First-principles data

Compound	Symmetry	Functional	Remark	Electron band mass [mₑ]
magnesium hafnate	R-3, rhombohedral	DFT-r2SCAN	-	2.13
InAl3Ga3P4Sb3	Cm, monoclinic	vdW-DF-C09	-	0.32
Be3Zn2S3Se2	R3m, rhombohedral	DFT-PBEsol	-	0.39
ordered Cd0.5Mg0.5S0.25Te0.75	Amm2, orthorhombic	DFT-PBEsol	-	0.14
Pb2SeBr2	R-3m	GLLB-SC	-	0.33
Sc2BiSb5S12	P1	DFT-PBEsol	doubtful	0.63
BaZnOTe	P63mc, hexagonal	DFT-r2SCAN	-	0.21
Li2ZnSnSe2Te2	C2, monoclinic	DFT (LDA)	doubtful	0.13
Rb2Be2BrCl5	Cm	DFT-r2SCAN	-	0.45
ordered HfSe1.75S0.25	Cm, monoclinic	BEEF-vdW	-	0.57
Te4Sb3AsI4	Cm	DFT (LDA)	doubtful	0.20
MgAl2SeSTe2	P1, triclinic	DFT-PBEsol	-	0.32